Simulation summary

DFT-PBEsol run on I2Pb3SSe [No. 8] finished: electron effective mass = 0.29 m0
r2SCAN+D3(BJ) run on Mo2Se4Te2W [No. 156], [11-20] axis strained uniaxially by +1.2% finished: electron effective mass = 0.66 m0
DFT-PBEsol run on KLiNb2S6 [R3], +3% biaxial strain in the (10-10) plane (remark: doubtful) finished: electron effective mass = 1.11 m0
DFT-r2SCAN run on Al7As4PSb2 [No. 160] finished: electron effective mass = 0.35 m0
HSE06+D3 run on C4H2N4S4 [C2/c], at 3 GPa (remark: doubtful: two programs disagree under rVV10) finished: electron effective mass = 2.41 m0
DFT-HSE06 run on MgHg2ZnTe4 [P-4m2], -1% uniaxial strain along [001] finished: electron effective mass = 0.08 m0
DFT-HSE06 run on GaO4V [No. 63] (remark: doubtful) finished: electron effective mass = 2.76 m0
DFT-HSE06 run on Al4N3P [No. 8] finished: electron effective mass = 0.28 m0
DFT-r2SCAN run on AlInSb2 [No. 160], (0001) in-plane biaxial strain of +1% finished: electron effective mass = 0.06 m0
DFT-r2SCAN run on Be5Cd3S4Se4 [No. 156], at a pressure of 12 GPa finished: electron effective mass = 0.33 m0
DFT-r2SCAN run on Be2Pb3S5 [No. 12] finished: electron effective mass = 0.27 m0
DFT-r2SCAN run on 21H-CSi [No. 156] finished: electron effective mass = 0.48 m0 [experiment: CSi (alpha, wurtzite, P63mc): electron mass = 0.6 m_e (300 K)]
TASK run on Ca2O6TiZr [No. 123] (remark: doubtful) finished: electron effective mass = 0.77 m0
DFT-PBEsol run on Lu2OS2 [No. 14], at a pressure of 5 GPa (remark: doubtful) finished: electron effective mass = 1.46 m0
r2SCAN+D4 run on C22H18B2 [P21/c], at 4 GPa finished: electron effective mass = 1.44 m0
DFT-HSE06 run on CuCd2GaS4 [I-42m], -1% uniaxial strain along [001] finished: electron effective mass = 0.18 m0
MN12-SX run on WO3 [Pm-3m], at 20 GPa (remark: doubtful) finished: electron effective mass = 0.27 m0 [experiment: WO3 (P21/c) at ambient pressure: electron mass = 0.9 m_e (298 K, approximate value)]
DFT-r2SCAN run on Cu4ScInAl2S4Se4 [C2] finished: electron effective mass = 0.21 m0
HSE06+D3 run on C14H12Cl6Si2 [No. 2] (remark: doubtful) finished: electron effective mass = 2.29 m0
EV93 run on C12H16Cl4N2O6Pt [No. 2] finished: electron effective mass = 2.51 m0
DFT-PBEsol run on MgPb3Se4 [No. 139] (remark: doubtful: the gap is so narrow that the bands may be inverted) finished: electron effective mass = 0.12 m0
TASK run on fcc Ar [Fm-3m] finished: electron effective mass = 0.61 m0 [experiment: electron mass = 0.5 m_e (solid, from Wannier series of Xe impurity, impurity exciton spectra)]
r2SCAN+D3(BJ) run on As2S2Se [R3m] finished: electron effective mass = 0.22 m0
DFT (LDA) run on Pt2Se6Zr [No. 12] finished: electron effective mass = 0.50 m0